Computed values

HfWN2 (space group P-6), +1.5% biaxial strain in the (0001) plane by r²SCAN => lattice constant a 5.309 Å, lattice constant c 5.787 Å, density 13.77 g/cm³, mean distance to the nearest neighbour 2.110 Å, shortest distance from W to its first shell of neighbours 2.029 Å, longest distance from W to its first shell of neighbours 2.160 Å
CrKNa4O4 (space group Pmn21, No. 31) by PBE+U => lattice constant a 8.494 Å, lattice constant b 6.022 Å, lattice constant c 6.017 Å
LiS2Sc (space group P3m1, No. 156), (0001) in-plane biaxial strain of +1% by PBE+D3(BJ) => lattice constant a 3.966 Å, lattice constant c 18.08 Å, density 2.347 g/cm³, mean distance to the nearest neighbour 2.398 Å, shortest distance from S to its first shell of neighbours 2.307 Å, longest distance from S to its first shell of neighbours 2.794 Å
Co3Ni2Si10 (space group C2/m, No. 12), -2% uniaxial strain parallel to [100] by r²SCAN => lattice constant a 12.24 Å, lattice constant b 3.778 Å, lattice constant c 9.220 Å, density 5.100 g/cm³, mean distance to the nearest neighbour 2.277 Å, shortest distance from Co to its first shell of neighbours 2.268 Å